We ran rev-vdW-DF2 on Ge2SbGaTe5 in P3m1, #156 (-1.6% biaxial strain in the (0001) plane) and found that its strain perpendicular to the (0001) plane is 1.743 %.